First-principles data

orthorhombic MnPtNi$_{4}$ in Cmmm, +0.75% strain applied along the [100] axis by DFT-r2SCAN (remark: without LO-TO splitting) => maximum zone-center phonon frequency (no LO-TO splitting) 265 cm⁻¹
monoclinic BeCd$_{2}$Se$_{3}$ in Cc by PET-OMat-S (machine-learned potential) => B$_{0}$ 52 GPa
orthorhombic Be$_{2}$Zn$_{3}$Se$_{4}$Te in Imm2 by DFT-PBEsol => effective mass of electrons 0.15 mₑ
orthorhombic W$_{2}$CSi in Pmc2$_{1}$, lattice fixed to that of Ti$_{2}$CSi by DFT-PBEsol => N(E) within ~0.2 eV of E$_{F}$ 0.534 states/eV per atom